Formula  Case  Functional  Remark  Result
gaseous AsH(OH)  name: hydrido(hydroxo)arsenic  G0W0@ωB97X-D3(BJ)//ωB97X-D3(BJ)  not checked against measurements  binding energy of occupied level 7, counted from the highest, with levels of like energy grouped 15.9 eV; binding energy of occupied level 8, counted from the highest, with levels of like energy grouped 16.3 eV; binding energy of occupied level 9, counted from the highest, with levels of like energy grouped 19.9 eV; binding energy of occupied level 10, counted from the highest, with levels of like energy grouped 20.5 eV; binding energy of occupied level 11, counted from the highest, with levels of like energy grouped 31.3 eV
gaseous Hf(MeCp)2  name: bis(methylcyclopentadienyl)hafnium  G0W0@ωB97X-D3(BJ)//ωB97X-D3(BJ)  not checked against measurements; a ground state's spin is unsure  binding energy of occupied level 7, counted from the highest, with levels of like energy grouped 12.3 eV; binding energy of occupied level 8, counted from the highest, with levels of like energy grouped 12.3 eV; binding energy of occupied level 9, counted from the highest, with levels of like energy grouped 12.7 eV; binding energy of occupied level 10, counted from the highest, with levels of like energy grouped 13.3 eV; binding energy of occupied level 11, counted from the highest, with levels of like energy grouped 13.5 eV; binding energy of occupied level 12, counted from the highest, with levels of like energy grouped 13.5 eV
gaseous ReBr2  name: rhenium dibromide  G0W0@ωB97X-D3(BJ)//ωB97X-D3(BJ)  not checked against measurements  binding energy of occupied level 7, counted from the highest, with levels of like energy grouped 12.6 eV; binding energy of occupied level 8, counted from the highest, with levels of like energy grouped 13.1 eV; binding energy of occupied level 9, counted from the highest, with levels of like energy grouped 13.8 eV; binding energy of occupied level 10, counted from the highest, with levels of like energy grouped 23.5 eV; binding energy of occupied level 11, counted from the highest, with levels of like energy grouped 24.0 eV
gaseous MoO2H2  name: dihydridodioxomolybdenum  G0W0@ωB97X-D3(BJ)//ωB97X-D3(BJ)  not checked against measurements  binding energy of occupied level 7, counted from the highest, with levels of like energy grouped 14.9 eV; binding energy of occupied level 8, counted from the highest, with levels of like energy grouped 15.3 eV; binding energy of occupied level 9, counted from the highest, with levels of like energy grouped 28.8 eV
gaseous PtO  name: platinum monoxide  G0W0@ωB97X-D3(BJ)//ωB97X-D3(BJ)  not checked against measurements  binding energy of occupied level 7, counted from the highest, with levels of like energy grouped 14.5 eV; binding energy of occupied level 8, counted from the highest, with levels of like energy grouped 15.0 eV; binding energy of occupied level 9, counted from the highest, with levels of like energy grouped 15.5 eV; binding energy of occupied level 10, counted from the highest, with levels of like energy grouped 28.2 eV; binding energy of occupied level 11, counted from the highest, with levels of like energy grouped 30.5 eV
gaseous CF3CHFCF3  name: 1,1,1,2,3,3,3-heptafluoropropane  G0W0@ωB97X-D3(BJ)//ωB97X-D3(BJ)  -  binding energy of occupied level 7, counted from the highest, with levels of like energy grouped 17.6 eV; binding energy of occupied level 8, counted from the highest, with levels of like energy grouped 19.0 eV; binding energy of occupied level 9, counted from the highest, with levels of like energy grouped 20.0 eV
gaseous MoSF  name: fluorosulfidomolybdenum  G0W0@ωB97X-D3(BJ)//ωB97X-D3(BJ)  not checked against measurements  binding energy of occupied level 7, counted from the highest, with levels of like energy grouped 11.3 eV; binding energy of occupied level 8, counted from the highest, with levels of like energy grouped 11.6 eV; binding energy of occupied level 9, counted from the highest, with levels of like energy grouped 14.7 eV; binding energy of occupied level 10, counted from the highest, with levels of like energy grouped 14.9 eV; binding energy of occupied level 11, counted from the highest, with levels of like energy grouped 15.5 eV; binding energy of occupied level 12, counted from the highest, with levels of like energy grouped 20.7 eV
gaseous SnF2Cl  name: chlorodifluorotin  G0W0@ωB97X-D3(BJ)//ωB97X-D3(BJ)  not checked against measurements  binding energy of occupied level 7, counted from the highest, with levels of like energy grouped 15.2 eV; binding energy of occupied level 8, counted from the highest, with levels of like energy grouped 15.4 eV; binding energy of occupied level 9, counted from the highest, with levels of like energy grouped 15.4 eV; binding energy of occupied level 10, counted from the highest, with levels of like energy grouped 15.9 eV; binding energy of occupied level 11, counted from the highest, with levels of like energy grouped 17.7 eV; binding energy of occupied level 12, counted from the highest, with levels of like energy grouped 18.2 eV
gaseous Ti(NEt2)2  name: bis(diethylamido)titanium  G0W0@ωB97X-D3(BJ)//ωB97X-D3(BJ)  not checked against measurements  binding energy of occupied level 7, counted from the highest, with levels of like energy grouped 12.0 eV; binding energy of occupied level 8, counted from the highest, with levels of like energy grouped 12.3 eV; binding energy of occupied level 9, counted from the highest, with levels of like energy grouped 12.9 eV; binding energy of occupied level 10, counted from the highest, with levels of like energy grouped 13.2 eV; binding energy of occupied level 11, counted from the highest, with levels of like energy grouped 13.5 eV; binding energy of occupied level 12, counted from the highest, with levels of like energy grouped 14.2 eV
gaseous Zr(NEtMe)  name: (ethylmethylamido)zirconium  G0W0@ωB97X-D3(BJ)//ωB97X-D3(BJ)  not checked against measurements; a ground state's spin is unsure  binding energy of occupied level 7, counted from the highest, with levels of like energy grouped 13.3 eV; binding energy of occupied level 8, counted from the highest, with levels of like energy grouped 14.1 eV; binding energy of occupied level 9, counted from the highest, with levels of like energy grouped 14.3 eV; binding energy of occupied level 10, counted from the highest, with levels of like energy grouped 15.1 eV; binding energy of occupied level 11, counted from the highest, with levels of like energy grouped 15.9 eV; binding energy of occupied level 12, counted from the highest, with levels of like energy grouped 16.3 eV
gaseous NbCl4(OiPr)  name: tetrachloro(isopropoxo)niobium  G0W0@ωB97X-D3(BJ)//ωB97X-D3(BJ)  not checked against measurements  binding energy of occupied level 7, counted from the highest, with levels of like energy grouped 13.3 eV; binding energy of occupied level 8, counted from the highest, with levels of like energy grouped 13.7 eV; binding energy of occupied level 9, counted from the highest, with levels of like energy grouped 13.8 eV; binding energy of occupied level 10, counted from the highest, with levels of like energy grouped 14.4 eV; binding energy of occupied level 11, counted from the highest, with levels of like energy grouped 14.5 eV; binding energy of occupied level 12, counted from the highest, with levels of like energy grouped 14.5 eV
gaseous NiCl2(NMe3)  name: dichloro(trimethylamine)nickel  G0W0@ωB97X-D3(BJ)//ωB97X-D3(BJ)  not checked against measurements  binding energy of occupied level 7, counted from the highest, with levels of like energy grouped 11.3 eV; binding energy of occupied level 8, counted from the highest, with levels of like energy grouped 11.3 eV; binding energy of occupied level 9, counted from the highest, with levels of like energy grouped 11.4 eV; binding energy of occupied level 10, counted from the highest, with levels of like energy grouped 11.5 eV; binding energy of occupied level 11, counted from the highest, with levels of like energy grouped 11.5 eV; binding energy of occupied level 12, counted from the highest, with levels of like energy grouped 11.8 eV
gaseous RuBr(CO)4  name: bromotetracarbonylruthenium  G0W0@ωB97X-D3(BJ)//ωB97X-D3(BJ)  not checked against measurements  binding energy of occupied level 7, counted from the highest, with levels of like energy grouped 10.7 eV; binding energy of occupied level 8, counted from the highest, with levels of like energy grouped 10.7 eV; binding energy of occupied level 9, counted from the highest, with levels of like energy grouped 11.2 eV; binding energy of occupied level 10, counted from the highest, with levels of like energy grouped 11.2 eV; binding energy of occupied level 11, counted from the highest, with levels of like energy grouped 15.2 eV; binding energy of occupied level 12, counted from the highest, with levels of like energy grouped 16.2 eV
gaseous RuClBr3  name: tribromochlororuthenium  G0W0@ωB97X-D3(BJ)//ωB97X-D3(BJ)  not checked against measurements  binding energy of occupied level 7, counted from the highest, with levels of like energy grouped 13.3 eV; binding energy of occupied level 8, counted from the highest, with levels of like energy grouped 13.6 eV; binding energy of occupied level 9, counted from the highest, with levels of like energy grouped 14.1 eV; binding energy of occupied level 10, counted from the highest, with levels of like energy grouped 24.4 eV; binding energy of occupied level 11, counted from the highest, with levels of like energy grouped 25.2 eV
gaseous SiCl3I  name: trichloroiodosilane  G0W0@ωB97X-D3(BJ)//ωB97X-D3(BJ)  -  binding energy of occupied level 7, counted from the highest, with levels of like energy grouped 15.1 eV; binding energy of occupied level 8, counted from the highest, with levels of like energy grouped 17.8 eV
gaseous CFClI2  name: chlorofluorodiiodomethane  G0W0@ωB97X-D3(BJ)//ωB97X-D3(BJ)  -  binding energy of occupied level 7, counted from the highest, with levels of like energy grouped 13.8 eV; binding energy of occupied level 8, counted from the highest, with levels of like energy grouped 13.8 eV; binding energy of occupied level 9, counted from the highest, with levels of like energy grouped 17.2 eV; binding energy of occupied level 10, counted from the highest, with levels of like energy grouped 17.4 eV; binding energy of occupied level 11, counted from the highest, with levels of like energy grouped 17.8 eV
gaseous LuF  name: lutetium monofluoride  G0W0@ωB97X-D3(BJ)//ωB97X-D3(BJ)  not checked against measurements  binding energy of occupied level 7, counted from the highest, with levels of like energy grouped 38.4 eV
gaseous CoCp(C2Me2)(CO)  name: (2-butyne)(carbonyl)(cyclopentadienyl)cobalt  G0W0@ωB97X-D3(BJ)//ωB97X-D3(BJ)  not checked against measurements  binding energy of occupied level 7, counted from the highest, with levels of like energy grouped 10.0 eV; binding energy of occupied level 8, counted from the highest, with levels of like energy grouped 10.2 eV; binding energy of occupied level 9, counted from the highest, with levels of like energy grouped 13.1 eV; binding energy of occupied level 10, counted from the highest, with levels of like energy grouped 13.7 eV; binding energy of occupied level 11, counted from the highest, with levels of like energy grouped 14.0 eV; binding energy of occupied level 12, counted from the highest, with levels of like energy grouped 14.4 eV
gaseous Zr(MeCp)(OMe)  name: methoxo(methylcyclopentadienyl)zirconium  G0W0@ωB97X-D3(BJ)//ωB97X-D3(BJ)  not checked against measurements  binding energy of occupied level 7, counted from the highest, with levels of like energy grouped 12.7 eV; binding energy of occupied level 8, counted from the highest, with levels of like energy grouped 13.5 eV; binding energy of occupied level 9, counted from the highest, with levels of like energy grouped 14.5 eV; binding energy of occupied level 10, counted from the highest, with levels of like energy grouped 14.6 eV; binding energy of occupied level 11, counted from the highest, with levels of like energy grouped 14.9 eV; binding energy of occupied level 12, counted from the highest, with levels of like energy grouped 14.9 eV
gaseous Mo(C6H6)(CO)2  name: (benzene)dicarbonylmolybdenum  G0W0@ωB97X-D3(BJ)//ωB97X-D3(BJ)  not checked against measurements  binding energy of occupied level 7, counted from the highest, with levels of like energy grouped 14.4 eV; binding energy of occupied level 8, counted from the highest, with levels of like energy grouped 14.6 eV; binding energy of occupied level 9, counted from the highest, with levels of like energy grouped 14.6 eV; binding energy of occupied level 10, counted from the highest, with levels of like energy grouped 15.4 eV; binding energy of occupied level 11, counted from the highest, with levels of like energy grouped 16.4 eV; binding energy of occupied level 12, counted from the highest, with levels of like energy grouped 17.7 eV
gaseous GaMe(CF3)  name: methyl(trifluoromethyl)gallium  G0W0@ωB97X-D3(BJ)//ωB97X-D3(BJ)  not checked against measurements  binding energy of occupied level 7, counted from the highest, with levels of like energy grouped 14.6 eV; binding energy of occupied level 8, counted from the highest, with levels of like energy grouped 14.7 eV; binding energy of occupied level 9, counted from the highest, with levels of like energy grouped 14.7 eV; binding energy of occupied level 10, counted from the highest, with levels of like energy grouped 15.3 eV; binding energy of occupied level 11, counted from the highest, with levels of like energy grouped 16.3 eV; binding energy of occupied level 12, counted from the highest, with levels of like energy grouped 18.8 eV
gaseous Y(NH2)(OEt)2  name: amidodiethoxoyttrium  G0W0@ωB97X-D3(BJ)//ωB97X-D3(BJ)  not checked against measurements  binding energy of occupied level 7, counted from the highest, with levels of like energy grouped 13.8 eV; binding energy of occupied level 8, counted from the highest, with levels of like energy grouped 15.0 eV; binding energy of occupied level 9, counted from the highest, with levels of like energy grouped 15.2 eV; binding energy of occupied level 10, counted from the highest, with levels of like energy grouped 15.7 eV; binding energy of occupied level 11, counted from the highest, with levels of like energy grouped 19.7 eV; binding energy of occupied level 12, counted from the highest, with levels of like energy grouped 23.4 eV
gaseous TiI2  name: titanium diiodide  G0W0@ωB97X-D3(BJ)//ωB97X-D3(BJ)  not checked against measurements  binding energy of occupied level 7, counted from the highest, with levels of like energy grouped 11.8 eV; binding energy of occupied level 8, counted from the highest, with levels of like energy grouped 20.7 eV
gaseous CuCp(NMe3)  name: (cyclopentadienyl)(trimethylamine)copper  G0W0@ωB97X-D3(BJ)//ωB97X-D3(BJ)  not checked against measurements  binding energy of occupied level 7, counted from the highest, with levels of like energy grouped 12.4 eV; binding energy of occupied level 8, counted from the highest, with levels of like energy grouped 12.7 eV; binding energy of occupied level 9, counted from the highest, with levels of like energy grouped 13.8 eV; binding energy of occupied level 10, counted from the highest, with levels of like energy grouped 14.1 eV; binding energy of occupied level 11, counted from the highest, with levels of like energy grouped 14.9 eV; binding energy of occupied level 12, counted from the highest, with levels of like energy grouped 16.4 eV
gaseous SiF3(OH)  name: trifluoro(hydroxy)silane  G0W0@ωB97X-D3(BJ)//ωB97X-D3(BJ)  -  binding energy of occupied level 7, counted from the highest, with levels of like energy grouped 19.5 eV
gaseous Si(SiH3)Cl2  name: dichloro(silyl)silicon  G0W0@ωB97X-D3(BJ)//ωB97X-D3(BJ)  not checked against measurements  binding energy of occupied level 7, counted from the highest, with levels of like energy grouped 13.1 eV; binding energy of occupied level 8, counted from the highest, with levels of like energy grouped 13.2 eV; binding energy of occupied level 9, counted from the highest, with levels of like energy grouped 13.4 eV; binding energy of occupied level 10, counted from the highest, with levels of like energy grouped 14.3 eV; binding energy of occupied level 11, counted from the highest, with levels of like energy grouped 16.5 eV; binding energy of occupied level 12, counted from the highest, with levels of like energy grouped 16.9 eV
gaseous NiF(iPr-amd)  name: (N,N'-diisopropylacetamidinato)fluoronickel  G0W0@ωB97X-D3(BJ)//ωB97X-D3(BJ)  not checked against measurements  binding energy of occupied level 7, counted from the highest, with levels of like energy grouped 11.2 eV; binding energy of occupied level 8, counted from the highest, with levels of like energy grouped 11.3 eV; binding energy of occupied level 9, counted from the highest, with levels of like energy grouped 11.5 eV; binding energy of occupied level 10, counted from the highest, with levels of like energy grouped 11.8 eV; binding energy of occupied level 11, counted from the highest, with levels of like energy grouped 12.1 eV; binding energy of occupied level 12, counted from the highest, with levels of like energy grouped 12.1 eV
gaseous Ru(acac)(cod)  name: (acetylacetonato)(1,5-cyclooctadiene)ruthenium  G0W0@ωB97X-D3(BJ)//ωB97X-D3(BJ)  not checked against measurements  binding energy of occupied level 7, counted from the highest, with levels of like energy grouped 8.3 eV; binding energy of occupied level 8, counted from the highest, with levels of like energy grouped 8.8 eV; binding energy of occupied level 9, counted from the highest, with levels of like energy grouped 8.9 eV; binding energy of occupied level 10, counted from the highest, with levels of like energy grouped 9.0 eV; binding energy of occupied level 11, counted from the highest, with levels of like energy grouped 9.2 eV; binding energy of occupied level 12, counted from the highest, with levels of like energy grouped 10.3 eV
gaseous Mo(CO)2(CNMe)  name: dicarbonyl(methyl isocyanide)molybdenum  G0W0@ωB97X-D3(BJ)//ωB97X-D3(BJ)  not checked against measurements  binding energy of occupied level 7, counted from the highest, with levels of like energy grouped 13.8 eV; binding energy of occupied level 8, counted from the highest, with levels of like energy grouped 14.2 eV; binding energy of occupied level 9, counted from the highest, with levels of like energy grouped 16.0 eV; binding energy of occupied level 10, counted from the highest, with levels of like energy grouped 17.1 eV; binding energy of occupied level 11, counted from the highest, with levels of like energy grouped 18.2 eV; binding energy of occupied level 12, counted from the highest, with levels of like energy grouped 24.4 eV
gaseous AgO  name: silver monoxide  G0W0@ωB97X-D3(BJ)//ωB97X-D3(BJ)  not checked against measurements  binding energy of occupied level 7, counted from the highest, with levels of like energy grouped 25.1 eV; binding energy of occupied level 8, counted from the highest, with levels of like energy grouped 27.5 eV
gaseous YH2(NH2)  name: amidodihydridoyttrium  G0W0@ωB97X-D3(BJ)//ωB97X-D3(BJ)  not checked against measurements  binding energy of occupied level 7, counted from the highest, with levels of like energy grouped 32.5 eV; binding energy of occupied level 8, counted from the highest, with levels of like energy grouped 33.1 eV